First-principles data

* AuRhTa$_{12}$Sb$_{2}$ (Pmm2, No. 25), ε$_{biax}$ = +0.8% in the (001) plane: r2SCAN meta-GGA density of states within about 0.4 eV of the Fermi energy 0.769 states/eV per atom, total energy per atom referenced to zero strain 3.168 meV/atom, average in-plane normal stress (+ tensile, − compressive) 3.467 GPa
* GeAs$_{2}$S$_{2}$Te$_{2}$ (Pmm2, No. 25), same cell size and shape as GeSb$_{2}$S$_{2}$Te$_{2}$: DFT-LDA density of states within about 0.4 eV of the Fermi energy 0.321 states/eV per atom
* AlIn$_{5}$P$_{2}$As$_{4}$ (P4mm, No. 99), under uniaxial strain of +2% in the [110] direction: DFT (PBEsol) density of states within about 0.4 eV of the Fermi energy 0.461 states/eV per atom, total energy per atom referenced to zero strain 3.196 meV/atom, axial stress under uniaxial loading (tensile positive) 2.466 GPa
* MnGeSe4 (C2/m), spins ferromagnetic: TASK density of states within about 0.4 eV of the Fermi energy 0.288 states/eV per atom, spin polarization around the Fermi energy 32.13 %, highest spin moment of any atom 3.693 μ_B